Compound & Space group & System & Functional & Remark & Surface energy σ [J/m^2] \\
\hline
Ruddlesden-Popper Sr2HfO4 & I4/mmm & (100) surface & r2SCAN meta-GGA & - & 1.04 \\
Pb$_{2}$TlO$_{2}$Br$_{3}$(11-2) surface & C2/m & - & optB86b-vdW & - & 0.36 \\
LiScSb (lithium scandium antimonide) & F-43m & (311) face, another cut & r2SCAN meta-GGA & - & 0.20 \\
indium oxyfluoride(011) surface & Fddd & - & r2SCAN meta-GGA & - & 0.91 \\
antiperovskite SnSr$_{3}$O(211) surface & Pm-3m & - & GGA-PBE & - & 0.68 \\
La3Pb & Pm-3m & (110) surface & GGA-PBE & - & 0.85 \\
In$_{3}$SnI$_{5}$ (indium tin iodide) & P-3m1 & (10-10) face & r2SCAN+rVV10 & perhaps lowered by a distortion & 0.10 \\
Li$_{3}$YSb$_{2}$ (lithium yttrium antimonide) & P-3m1 & (01-11) face & r2SCAN+rVV10 & - & 0.76 \\
KPaO$_{3}$ (potassium protactinium oxide) & Pm-3m & (100) face, another cut & r2SCAN meta-GGA & may be polar & 1.43 \\
BiBa$_{3}$BO$_{3}$(110) surface & P-42$_{1}$m & - & r2SCAN+rVV10 & may be polar & 1.05 \\
ZrVP (zirconium vanadium phosphide) & Pnma & (103) face & r2SCAN meta-GGA & - & 2.35 \\
BaLaPt & Cmcm & (010) surface & GGA-PBE & - & 0.23 \\
Th2SbN2 & I4/mmm & (103) surface & r2SCAN meta-GGA & perhaps lowered by a distortion & 0.85 \\
lithium aluminum disulfide(11-22) surface & P3m1 & - & r2SCAN+rVV10 & - & 0.53 \\
LiBa$_{3}$Pd$_{6}$Ag$_{2}$ intermetallic & R-3m & (0001) face, another cut & r2SCAN meta-GGA & - & 0.62 \\
PdO2 & Pnnm & (100) surface & r2SCAN meta-GGA & - & 1.72 \\
Ba2PdAu & Fm-3m & (210) surface & r2SCAN meta-GGA & - & 0.57 \\
HfGe2N4 & P-3m1 & (0001) surface & r2SCAN+rVV10 & - & 0.26 \\
LiGaGe (lithium gallium germanide) & F-43m & (331) face & r2SCAN+rVV10 & may be polar & 0.90 \\
CdI2-type MgI2 & P-3m1 & (01-12) surface & r2SCAN+rVV10 & - & 0.22 \\
ZrGeTe(001) surface & I4/mmm & - & r2SCAN meta-GGA & - & 0.01 \\
Ca3Al2Si6 & P-3m1 & (01-11) surface & r2SCAN meta-GGA & - & 0.78 \\
Hf4CS & P63/mmc & (10-11) surface & r2SCAN meta-GGA & - & 2.17 \\
ZrAsSe(001) surface & P4/nmm & - & r2SCAN+rVV10 & - & 0.51 \\